First-principles data

DD-r2SCAN predicts that the point defect Li_Be in wurtzite beryllia (total magnetic moment 2 μB for q = +1 and 1 μB for q = 0) (remark: such values missed their lab check) has an effective phonon energy (charge +1, along the +1/0 configuration coordinate) of 87 meV, a relaxation energy (charge 0, from the geometry of charge +1) of 1.60 eV, a Huang Rhys factor (charge 0, from the geometry of charge +1) of 15, an effective phonon energy (charge 0, along the +1/0 configuration coordinate) of 99 meV and an emission width at 0 K (electron capture at charge +1) of 0.91 eV.
r²SCAN gives an O atom (bonded to 1 In and 2 Ga; 3.52 Å from the defect) at an O vacancy with one H 3.6 Å away (charge -1; as H on metal; the missing O was bonded to 2 In and 1 Ga; the metals nearest to the vacant site are Zn at 1.5 Å, In at 1.9 Å, Zn at 2.1 Å, Zn at 2.6 Å and Ga at 3.0 Å) in amorphous InGaZnO4 (cooled at 270 K/ps) (remark: not checked against measurements; a learned potential made the glass; metals trap two of the electrons, and in HSE06 such forms are almost never as stable as charge +1; includes a lasting rearrangement of the glass; without the cell's charged background, about 0.2 eV higher per unit of positive charge; with the core hole its sign may differ) an initial-state O 1s binding-energy shift (relative to its element's mean in the defect-free film) of -0.49 eV and an initial-state O 1s binding-energy shift (relative to the same atom without the defect) of -0.11 eV.